We ran PET-OMat-S (machine-learned potential) on Zr3Cu in P4/mmm (remark: without LO-TO splitting) and found that its maximum zone-center phonon frequency (no LO-TO splitting) is 197 cm⁻¹.

We ran DFT (r2SCAN) on Ba₂GeSe₄ in Ama2 (-2.4% biaxial strain in the (001) plane, other dimensions held) (remark: without LO-TO splitting) and found that its maximum zone-center phonon frequency (no LO-TO splitting) is 283 cm⁻¹.

We ran DFT (PBEsol) on half-Heusler ScPdBi (remark: without LO-TO splitting) and found that its maximum zone-center phonon frequency (no LO-TO splitting) is 197 cm⁻¹.

When Co4PtNi in P6/mmm (at 6 GPa) is calculated with DFT (PBEsol) (remark: without LO-TO splitting), the maximum zone-center phonon frequency (no LO-TO splitting) is 310 cm⁻¹.

When V₆RhSi in Pm-3 is calculated with DFT (PBEsol) (remark: without LO-TO splitting), the maximum zone-center phonon frequency (no LO-TO splitting) is 339 cm⁻¹.

We ran SevenNet-l3i5 (machine-learned potential) on NbIr3 in Pm-3m (+2.25% biaxial strain in the (001) plane) (remark: without LO-TO splitting) and found that its maximum zone-center phonon frequency (no LO-TO splitting) is 170 cm⁻¹.

When SrZrPt₂Zn₂ in P-3m1 is calculated with PET-OMAD-S (machine-learned potential) (remark: without LO-TO splitting), the maximum zone-center phonon frequency (no LO-TO splitting) is 212 cm⁻¹.

When Cu₄AlGaS₆ in Cm (+1.2% biaxial strain in the (001) plane) is calculated with DFT (PBEsol) (remark: without LO-TO splitting), the maximum zone-center phonon frequency (no LO-TO splitting) is 428 cm⁻¹.